Calculated properties

[DFT (LDA)] wurtzite Al0.67Sc0.33N doped with 8.33% B on the cation sites, (0001) layer biaxially strained by +2%, one Al28Sc16B4N48 quasirandom cell, no configurational averaging (remark: not checked against measurements): basal-plane static dielectric constant at fixed strain = 10.81, εzz (static, z ∥ c) at constant strain = 19.63
[binary-encounter-Bethe (BEB) theory on Hartree-Fock orbitals with an ωB97M-V threshold] gaseous Ni(CO)2(NMe3), name: dicarbonyl(trimethylamine)nickel (remark: not checked against measurements; its ionization threshold is unsure; Hartree-Fock's electronic state may differ from DFT's): Maxwellian-averaged ionization rate coefficient at an electron temperature of 2 eV = 4.8e-16 m³/s, Maxwellian-averaged ionization rate coefficient at an electron temperature of 3 eV = 2.9e-15 m³/s, Maxwellian-averaged ionization rate coefficient at an electron temperature of 5 eV = 1.8e-14 m³/s, Maxwellian-averaged ionization rate coefficient at an electron temperature of 10 eV = 1e-13 m³/s